Formula	Case	Method	Remark	Result
LaGa2 on a GaP(001) substrate	-	r²SCAN with HSE06 band edges	this method failed its lab check	electron injection barrier 1.18 eV; hole injection barrier 1.05 eV
ErSb on a β-Ga2O3(001) substrate	-	r²SCAN with HSE06 band edges	this method failed its lab check; 4f levels left out	electron injection barrier -0.01 eV; hole injection barrier 4.20 eV
cubic SmRh(110) on top of cubic NiO(100)	-	r²SCAN+rVV10 with HSE06 band edges	this method failed a lab check: a barrier's change between two metals on one substrate; 4f levels left out	electron injection barrier 2.34 eV; hole injection barrier 2.29 eV
Al/Si junction, Al(001) on Si(001), with substitutional Ge on the Si site at the interface	1.69×10¹⁴ per cm²	HSE06	an idealized interface; the same calculation in r2SCAN failed its lab check	n-type Schottky barrier ΦBn 0.85 eV; ΦBp 0.30 eV
hexagonal MoP(10-10) on top of cubic InAs(110)	-	r²SCAN+rVV10 with HSE06 band edges	this method failed a lab check: a barrier's change between two metals on one substrate	electron injection barrier -0.38 eV; hole injection barrier 0.67 eV
monolayer MoS2 on Mg(10-10)	-	r²SCAN+rVV10 with HSE06 band edges	this method failed a lab check: a barrier's change between two contacts, against spectra	electron injection barrier 0.363 eV; hole injection barrier 1.715 eV
Si–Mg0.7Y0.3O1.15 interface	-	r²SCAN with hybrid band edges	a learned potential made the glass; this method failed its lab check	conduction-band offset ΔEc (insulator minus the semiconductor) 1.595 eV; valence-band offset ΔEv (barrier for holes from the semiconductor into the insulator) 2.962 eV
orthorhombic TiSi(001) on top of trigonal SnS2(0001)	-	r²SCAN+rVV10 with HSE06 band edges	this method failed a lab check: a barrier's change between two metals on one substrate	electron injection barrier 0.44 eV; hole injection barrier 1.85 eV